Calculations on atomic oxygen incorporated interstitially just below the Si-terminated (011) facet of IrSi (axes b < a < c, weakest-bound atom of a 10.2 O atoms/nm² adlayer (8 per cell), rest left on the surface, most stable site 2.15–4.3 Å below the surface) with rev-vdW-DF2 (remark: the layer reconstructs the surface, and other reconstructions may be lower) yield a max. host atom displacement (combined effect of all O in the cell) of 3.18 Å and an O-induced host strain energy (supercell total for all O atoms) of 11.45 eV.
With ωB97X-D3(BJ), we obtain for the gas-phase conversion of TiCl$_{4}$ to TiBrCl$_{3}$ via protonolysis by HBr with release of HCl a length of the reacting Ti–Cl bond in the first reactant of 2.16 Å, a Mayer bond index for the Ti-Cl bond that reacts in the first reactant of 1.20, a Hirshfeld partial charge on the Ti atom of the first reactant of 0.42 e, a H–Br bond length (reacting bond, second reactant) of 1.42 Å and a Mayer bond index for the H-Br bond that reacts in the second reactant of 0.99.
With r²SCAN, we obtain for the (0001) surface of BeO (P63mc) (wurtzite structure, 21.9 Å slab, relaxed in the 1×1 cell, cut between atomic planes 1.65 Å apart, with Be outermost on one side and O on the other) (remark: may depend on the slab's thickness) a work function Φ (on the side cut with Be outermost) of 4.3 eV and a work function Φ (on the side cut with O outermost) of 7.8 eV.
Calculations on the Mg$_{\mathrm{In}}$-Be$_{\mathrm{In}}$ associate in ZB indium(III) phosphide (charge 0, Cs symmetry, local vibrational mode: the 11th highest of 11 found about its light atoms, in a phonon gap) with r²SCAN (remark: the defect has a further local mode, which wasn't calculated; further local modes may be missing) yield a fractional contribution of the defect's magnesium atom to the kinetic energy of the mode of 0.23, a fraction of the mode's kinetic energy on a P atom 2.47 Å from the defect's Mg atom (larger fraction of 2 such atoms) of 0.13, a kinetic energy fraction of the mode localized on the smaller contributor of the 2 P neighbors at 2.47 Å from the defect Mg of 0.12, a largest single-atom fractional contribution to the kinetic energy of the mode among 3 nearby indium atoms of 0.08, a fraction of the mode's kinetic energy on a nearby In atom (2nd largest contribution among 3 such atoms) of 0.08 and a fraction of the mode's kinetic energy on a nearby In atom (3rd largest contribution among 3 such atoms) of 0.07.
With r²SCAN+rVV10, we obtain for the reaction TiCl3* → TiCl2* + Cl* (further dissociation; following TiCl4 → TiCl3* + Cl*; the grafted Ti is bonded to two O of the surface) on clean wurtzite ZnO(10$\bar{1}$0) surface (1.34 nm² supercell) a d(Ti–Cl) at the TS (bond cleaved) of 2.66 Å and a lower bound on the imaginary mode frequency at the first-order saddle point of 72 cm-1.
Calculations on the gas-phase ligand exchange Sc(Me-amd)Cp2 + AlH3 → ScH(Me-amd)Cp + AlH2Cp (Me-amd: N,N'-dimethylacetamidinate) with ωB97X-D3(BJ) yield a ΔS of reaction at 1 bar and 298 K of 34.0 J/(mol K) and a zero-point vibrational energy contribution to the heat of reaction of 0.2 kJ mol⁻¹.
Calculations on the reaction HCl(g) → HCl(surface, split or whole) on hexagonal La$_{2}$O$_{3}$(0001) with 5.8 HCl nm⁻² adsorbed on the initially clean surface (1.20 nm² supercell) with r²SCAN+rVV10 (remark: not checked against measurements; a rebuilt layer, which a real surface needn't reach) yield an integral reaction energy at this coverage, averaged from zero coverage of -2.26 eV and an average ΔE of reaction over the coverage range from 3.3 per nm² to the present coverage of -2.14 eV.
Calculations on Mg on Ti's site next to interstitial H in tetragonal SrTiO3 (I4/mcm) (charge 0, spin 1/2, about C1 symmetry, nucleus: Mg with 6 O at 1.96 to 2.09 Å and 1 H at 2.00 Å, part of the defect, 2.05 Å from the atom with the most spin) with r²SCAN on HSE06 geometries (remark: this charge is never the stable one; some of the distortion may be the host's own) yield a ²⁵Mg NQCC of -1.37 MHz and a N↑ − N↓ in the atom's Voronoi cell of -0.004 electrons.
With DD-r²SCAN, we obtain for the Rh$_{\mathrm{Sn}}$ defect in cassiterite (stannic oxide) (overall spin moment 1 μB when the defect charge is 0, 0 μB when it is -1) (remark: such values missed their lab check) a vertical emission energy for radiative capture of an electron by the defect in charge state 0 of 0.61 eV, an E$_{abs}$ for electron photoemission to the conduction band from q = -1 (vertical) of 2.06 eV, a vertical photoluminescence energy for hole capture at charge -1 of 1.93 eV and a vertical valence-band-to-defect transition energy, initial charge 0 of 3.38 eV.
Calculations on a Zn atom (bonded to 4 O; 3.44 Å from the defect) at an O vacancy with one H 2.2 Å away (charge -1; as H on metal; the missing O was bonded to 2 Ga and 1 Zn; the metals nearest to the vacant site are Ga at 1.6 Å, Ga at 1.6 Å, Zn at 2.1 Å, Ga at 3.2 Å and Zn at 3.4 Å) in amorphous phase of InGaZnO$_{4}$ (3 K/ps quench) with LAK on r²SCAN geometries (remark: such values missed their lab check; a learned potential made the glass; metals trap two of the electrons, and in HSE06 such forms are almost never as stable as charge +1) yield a ⁶⁷Zn NQCC (C_Q) of -18.7 MHz.
Calculations on the gas-phase oxidative addition CoH(PF3)3 + CH3CH2I → CoH(C2H5)I(PF3)3 with ωB97X-D3(BJ) yield a Hirshfeld partial charge on the Co atom of the first reactant of -0.18 e, a C–I bond length (reacting bond, second reactant) of 2.13 Å, a Mayer bond index for the C-I bond that reacts in the second reactant of 1.03 and a q$_{Hirshfeld}$(C) at the reaction site in reactant 2 of -0.08 e.
With PBEsol on r²SCAN geometries, we obtain for La migration by the vacancy mechanism in TaC (Fm-3m) (on Ta's site, paired with a vacancy of Ta) (remark: not checked against measurements; activation energies built on it missed their lab check) an E$_{m}$ (3D) of 5.13 eV and a maximum saddle-point energy of the dopant-moving jumps, with the lowest dopant–vacancy pair as zero of 2.99 eV.
Calculations on an In atom (bonded to 5 O and 1 H; to 6 O without the defect; 2.20 Å from the defect) at an O vacancy holding one H (charge +1; as H on metal; the missing O was bonded to 4 In; nearest metals In at 2.0 Å, In at 2.1 Å, In at 2.2 Å, In at 2.9 Å and In at 3.5 Å) in a-In$_{2}$O$_{3}$ with r²SCAN (remark: such values missed their lab check, which had only other elements; a learned potential made the glass) yield a QCC C_Q for In-115 of -216 MHz and an asymmetry parameter of the nuclear quadrupole interaction of 0.53.
Calculations on AlCl3 on dmap-covered Al-terminated θ-CuAl2(001) (2.2 dmap per nm²) (1.83 nm² cell, dmap: 1-dimethylamino-2-propoxide) with optB88-vdW//rev-vdW-DF2 (remark: the same calculation in rev-vdW-DF2 missed its lab check on clean surfaces; the surface itself rearranges; the layer rearranges into a higher form than its reference, and a lower one may exist) yield a ΔE$_{ads}$ (negative for stable adsorption) of -2.18 eV.
Calculations on the P$_{\mathrm{N}}$-Ca$_{\mathrm{Ga}}$ associate in wurtzite gallium(III) nitride (spin-polarized, total moment 1 μB at charge state +2 and 0 μB at charge state +1, not the lowest-energy structure but a metastable one at charge state +2) with HISS (remark: it has rearranged away from the named sites; one charge is never the lowest (negative U); from an extrapolated curve; such barriers missed their lab check, and real ones can be far lower) yield a height of the crossing point above the initial-state minimum in the configuration coordinate diagram, electron capture at q = +2 of 2.19 eV.
Calculations on the W$_{\mathrm{Zr}}$ defect in ZrSiO$_{4}$ (zirconium orthosilicate) (I4$_{1}$/amd) with HSE06 yield a nearest-neighbour distance d$_{NN}$ of W (neighbour: O), charge +2 of 1.98 Å, an off-centre displacement of the W atom at charge +2 of 0.00 Å, a nearest-neighbour distance d$_{NN}$ of W (neighbour: O), charge +1 of 2.07 Å, an off-centre displacement of the W atom at charge +1 of 0.00 Å, a nearest-neighbour distance d$_{NN}$ of W (neighbour: O), charge 0 of 2.05 Å and an off-centre displacement of the W atom at charge 0 of 0.19 Å.